Computed values

Zr2Ga (space group I4/mcm), (101) surface, 10.5 Å film
functional: DFT-r2SCAN
D(E) averaged from about 0.2 eV below to about 0.2 eV above E_F: 0.936 states/eV per atom

RuFeCoSi (space group F-43m), (110) surface, 6.0 Å film
functional: DFT (LDA)
D(E) averaged from about 0.2 eV below to about 0.2 eV above E_F: 1.057 states/eV per atom
spin polarization ratio near the Fermi energy: -9.73 %
largest atomic spin magnetic moment: 2.710 Bohr magnetons

W3Ag2(010) surface (space group Fmmm, No. 69), 8.9 Å film
functional: AM05
D(E) averaged from about 0.2 eV below to about 0.2 eV above E_F: 0.758 states/eV per atom

ScVSiGe (space group Pmc21), (010) surface, 10.1 Å film
functional: DFT-PBEsol
D(E) averaged from about 0.2 eV below to about 0.2 eV above E_F: 1.045 states/eV per atom